Calculated properties

Task: estimate the hybrid DFT (HSE06) result for Zn on Al's site next to a vacancy of Al in wurtzite AlN (space group P63mc) (charge 0, spin 1, about Cs symmetry, nucleus: Al with 4 N at 1.85 to 1.90 Å, 4.66 Å from the atom with the most spin, mean of 2 alike) (remark: the ground state is unsure; may be spin-contaminated).
Answer: quadrupole coupling constant C_Q(²⁷Al) 3.07 MHz, asymmetry parameter η 0.87, ∫(ρ↑ − ρ↓) dV over the atom's Voronoi cell -0.004 electrons, s-orbital spin population in the atom's PAW sphere 0.003 electrons, p-projected spin magnetization within the atom's PAW sphere 0.005 electrons and d-projected spin magnetization within the atom's PAW sphere -0.005 electrons